crystal & symmetry & method & N(E) within ~0.2 eV of E_F [states/eV per atom] \\
\hline
Pb2CaNAs & P4/mmm & rev-vdW-DF2 & 0.395 \\